Simulation summary

crystal & symmetry & theory & G-modulus [GPa] & modulus of elasticity in tension [GPa] \\
\hline
Sr2CaCd2As2Se2 & R-3m & r²SCAN+rVV10 & 33 & 81 \\